Simulation summary

| Compound | Space group | System | Functional | Remark | Result |
|---|---|---|---|---|---|
| CH3C(CH2)OH adsorbed on the Al/Ru-terminated RuAl(110) surface | - | - | rev-vdW-DF2 | - | shortest bond from adsorbate C to surface Ru 2.14 Å; shortest bond from adsorbate H to surface Ru 1.92 Å; shortest bond from adsorbate O to surface Al 2.08 Å; C-H bond length within the adsorbate 1.17 Å; longest C-C bond length within the adsorbate 1.50 Å; C-O bond length within the adsorbate 1.47 Å |
| 4H-SiC | P63mc | Be on Si's site next to Be on Si's site, 4H polytype, charge -1, spin 1/2, on the hexagonal site of Si and the hexagonal site of Si, about C1 symmetry, nucleus: C with 3 Si at 1.86 to 1.87 Å, with the most spin | HSE06 | - | isotropic ¹³C hyperfine coupling a 56.5 MHz; axial ¹³C hyperfine coupling b (A∥ = a + 2b) 48.4 MHz; net spin on the atom (in its Voronoi cell) 0.521 electrons; net s spin on the atom (in its PAW sphere) 0.017 electrons; net p spin on the atom (in its PAW sphere) 0.274 electrons |
| gas-phase dissociative electron attachment e⁻ + Hf(OMe)4(PMe3) → Hf(OMe)3(PMe3)⁻ (as loosely held pieces) + OCH3 | - | - | r²SCAN-D4//ωB97X-D3(BJ) | not checked against measurements | thermochemical threshold energy at 0 K 4.83 eV |
| rutile germanium dioxide | - | aluminum dopant on a germanium site next to an aluminum dopant on a germanium site, charge -1, spin 1/2, about Cs symmetry, nucleus: O with 2 Ge at 1.85 to 1.87 Å and 1 Al at 1.91 Å, 2.67 Å from the atom with the most spin, mean of 2 alike | HSE06 | - | isotropic ¹⁷O hyperfine coupling a -5.21 MHz; axial ¹⁷O hyperfine coupling b (A∥ = a + 2b) -4.91 MHz; quadrupole coupling eQVzz/h of ¹⁷O 6.90 MHz; field-gradient asymmetry η 0.36; net spin on the atom (in its Voronoi cell) 0.025 electrons; net s spin on the atom (in its PAW sphere) 0.001 electrons |
| Ru(chd)(CO)3 adsorbed on Ru(10-15) precovered with 5.9 NH per nm² | - | 1.69 nm² cell, chd: 1,3-cyclohexadiene | r²SCAN+rVV10//rev-vdW-DF2 | the same calculation in rev-vdW-DF2 missed its lab check on clean surfaces; the layer rearranges into a higher form than its reference, and a lower one may exist; an adsorbed state may be short-lived; it may split as it lands; the search may have missed a lower arrangement of the layer; it binds differently on the clean surface | change in adsorption energy from the clean surface (positive if weaker) 1.85 eV |
| adsorbate-free Ir(111) | - | surface Ir atom (bonded to 9 Ir, and to Ru of the adsorbate; 0.1 Å above the adsorbate-free surface's top heavy atom) beside the adsorbed product of the step RuO4 → RuO3* + O*, coverage = 0.98/nm2 | RPBE ΔSCF on r²SCAN+rVV10 geometries | its lab check passed, but had no case like this; the product may have lower forms | core-level Ir 4f7/2 binding energy (from the Fermi level, calibrated to one measured line) 60.55 eV; core-level Ir 4f7/2 binding-energy shift (relative to the substrate's own line) -0.26 eV |
| gaseous Cd(OH)2 | - | name: dihydroxocadmium | binary-encounter-Bethe (BEB) theory on G0W0 levels//ωB97X-D3(BJ) | this method missed its lab check | peak total electron-impact ionization cross section 8.89 Å² |
| PtAl2 (platinum dialuminide) | Fm-3m | solute In atoms, rich limits from the elemental reference phases or the onset of spontaneous vacancy formation, neglecting secondary compound phases | RPBE on r²SCAN geometries | the same calculation in r2SCAN missed its lab check | equilibrium activation energy of diffusion by Al vacancies, from its most stable site (Pt-rich) 1.49 eV; equilibrium activation energy of diffusion by Al vacancies, from its most stable site (Al-rich) 3.24 eV |
| amorphous Ga-Zn mixed oxide with a molar Ga-to-Zn ratio of 1:2 | - | O atom (neighbours Ga at 1.89 Å (which has 4 O), Ga at 1.90 Å (4 O), Zn at 1.97 Å (4 O)), melt-quench model no. 5, without defects, 1 eV smearing, energy calibration from the experimental ZnO peak position | r²SCAN with half a core hole | not checked against measurements; a learned potential made the glass | peak cross-section of the O K-edge absorption (1st of 3 peaks) 1.28 Mb; peak cross-section of the O K-edge absorption (2nd of 3 peaks) 0.79 Mb; peak cross-section of the O K-edge absorption (3rd of 3 peaks) 0.64 Mb |
| otherwise H-covered diamond(110) | - | reaction BH2* → BH* + H* (decomposition of an adsorbed fragment; the group's H moves to a surface C atom that is bonded to its site) at two bonded surface atoms (C-BH2 and bare C), 1.07 nm² cell | r²SCAN+rVV10 | not checked against measurements; other bonds change too; the surface rearranged as it relaxed | reaction energy 0.21 eV |
| lithium- and zirconium-codoped wurtzite GaN, with 12.5% and 25% of cation sites occupied, respectively | - | zero pressure, single Ga30Zr12Li6N48 SQS realization, uniform (no nucleation or domain walls) switching through the layered hexagonal structure | r²SCAN+rVV10 | - | volume per cation site (at the transition state) 23.79 Å³; c/a ratio (at the transition state) 1.333; computed band gap (at the transition state) 1.80 eV |
| monoclinic hafnium oxide | - | strontium dopant on a hafnium site next to a nitrogen dopant on an oxygen site, lowest formation energy configuration for each q | DD-r²SCAN | not checked against measurements | relaxation volume (charge +2, Fermi level at the valence band top) 11.7 Å³; relaxation volume (charge +2, Fermi level at the conduction band bottom) 14.2 Å³ |
| TaN | Fm-3m | free-standing 0.22 nm thick (100) film, 1 atomic layer | RPBE on rescaled r²SCAN geometries | - | largest atomic magnetic moment 0.79 μB; lowest atomic magnetic moment (negative if opposed to the largest) -0.07 μB; net sum of the atomic magnetic moments (per 2-atom cell) 0.72 μB |
| Au(100) + 17.8 F/nm² (adsorbed on the bare surface) | - | reaction HF(g) → F(surface) + 1/2 H2(g), lateral cell area of 1.34 nm² | r²SCAN+rVV10 | this method missed its lab check; a rebuilt layer, which a real surface needn't reach | mean reaction energy (from zero up to this coverage) 0.96 eV |
| a-InGaZnO4 model prepared by cooling at 270 K/ps | - | O atom (bonded to 1 In, 1 Ga and 1 Zn; 2.97 Å from the defect) at an O vacancy holding one H (charge -1; as H on metal; the missing O was bonded to 1 In, 1 Ga and 2 Zn; nearest metals Ga at 1.7 Å, Zn at 1.9 Å, In at 2.1 Å, Zn at 2.2 Å and Zn at 3.4 Å) | HSE06 on r²SCAN geometries | such values missed their lab check; a learned potential made the glass; metals trap two of the electrons, and in HSE06 such forms are almost never as stable as charge +1 | quadrupole coupling C_Q of ¹⁷O 4.09 MHz |
| AlN in the flat-layer P6_3/mmc-type hexagonal structure (planarity imposed), with B on 4.17% and Lu on 4.17% of cation sites | - | fully relaxed, single Al44B2Lu2N48 SQS | r²SCAN | not checked against measurements | energy relative to the wurtzite phase 261.4 meV per formula unit |
| MoSi2 (molybdenum disilicide) | I4/mmm | sulfur at an interstitial site, lowest-energy configuration, first shell of S: 3 Si + 3 Mo, host Si no longer on lattice sites, S chemical potential from S2 gas | r²SCAN+rVV10 on rescaled r²SCAN geometries | not checked against measurements | solution energy (without zero-point energy) 5.73 eV; solution energy (with zero-point energy from r2SCAN) 5.79 eV |
| amorphous multicomponent oxide with In, Ga and Zn cations in a mole ratio of 4:2:3 | - | 12 O atoms (those within 4 Å of the defect) at an O vacancy (charge 0; the missing O was bonded to 2 In and 1 Zn; nearest metals In at 1.8 Å, Zn at 2.0 Å, In at 2.1 Å, In at 3.5 Å and Ga at 3.5 Å) | r²SCAN | not checked against measurements; a learned potential made the glass | mean initial-state O 1s binding-energy shift (relative to the same atoms without the defect) 0.02 eV |
| (101) ZnF2 | - | reaction Zn(acac)* + F* + Hacac(g) → Zn(acac)2* + HF(g) at a top Zn atom (originally bonded to 5 F), lateral cell area of 1.32 nm² | r²SCAN+rVV10 | not checked against measurements; a state may be metastable | reaction energy of the ligand's uptake -0.22 eV |
| wurtzite aluminum nitride | P6_3mc | magnesium dopant on an aluminum site next to a carbon dopant on a nitrogen site, charge +1, spin 1/2, about C1 symmetry, nucleus: N with 4 Al at 1.85 to 1.90 Å, 3.09 Å from the atom with the most spin | HSE06 | this charge is never the stable one | net p spin on the atom (in its PAW sphere) 0.028 electrons |
| Al(C2H5)2(acac) adsorbed on Al/Cu-terminated θ-CuAl2(101) | - | acac: acetylacetonate | rev-vdW-DF2 | - | shortest bond from adsorbate O to surface Al 1.84 Å; shortest bond from adsorbate C to surface Cu 2.07 Å; Al-C bond length within the adsorbate 1.98 Å; longest C-C bond length within the adsorbate 1.54 Å; longest Al-O bond length within the adsorbate 1.93 Å; longest C-O bond length within the adsorbate 1.50 Å |
| the reaction CH3CH2CH2* → CH3CHCH2* + H* on Si-terminated Mo5Si3(110) | - | - | harmonic transition-state theory on RPBE//rev-vdW-DF2 | - | log10 of the forward rate constant in s⁻¹ (200 °C) 1.0; log10 of the forward rate constant in s⁻¹ (300 °C) 3.1; log10 of the forward rate constant in s⁻¹ (400 °C) 4.5; log10 of the backward rate constant in s⁻¹ (300 °C, per site at unit coverages) -0.8 |
| Ag(111) + 4.6 F/nm² (adsorbed on the bare surface) | - | lateral cell area of 0.86 nm² | r²SCAN+rVV10 | - | number of broken back bonds in the cell 0 |
| α-cristobalite SiO2(101) surface with 4.9 single silanol groups per nm² | - | band of the antisymmetric Hf-Cl stretch of Cl bonded to Hf (one mode per cell) at the reacting site before the step O-HfCl3* + MeOH → O-HfCl2(OMe)* + HCl (earlier: HfCl4 binds at O-H and loses Cl as HCl), lateral cell size 1.6 nm² | rev-vdW-DF2 | such values missed their lab check in r2SCAN+rVV10; less sure, as it couples to atoms that were held | harmonic wavenumber 347 cm-1 |